Computed values

formula & space group & case & method & result \\
\hline
trigonal tungsten trioxide & No. 147 & temperature: 300 & HSE06 hybrid DFT & phonon thermal conductivity in the direction of highest conductivity at 300 K from HSE06 Boltzmann transport calculations 7.65 W m-1 K-1; HSE06-BTE average κ$_{lat}$ at 300 K with no isotope scattering 4.78 W m-1 K-1; Γ$_{4ph}$/Γ$_{total}$ of heat-carrying modes (300 K, BTE, HSE06) 6.0 %; κ-weighted median phonon MFP (HSE06, BTE, 300 K) 10.7 nm; HSE06 lattice thermal conductivity in the a direction at 300 K from the phonon BTE 3.33 W m-1 K-1; b-axis lattice thermal conductivity at 300 K (HSE06, phonon BTE) 3.33 W m-1 K-1 \\
orthorhombic TaPd$_{2}$ & No. 71 & - & r2SCAN+rVV10 & rigidity modulus 82 GPa; Young's modulus (Y) 221 GPa \\
NiMn(BO3)2 & R-3 & - & r2SCAN+U, from the elastic constants & compressional wave speed in the polycrystal 8.58 km s⁻¹; shear-wave speed in the polycrystal 4.94 km s⁻¹; Θ$_{D}$ (elastic) 783 K \\
cubic CoSbSe & No. 198 & - & r2SCAN meta-GGA & average volume per atom 18.1 A^3/atom \\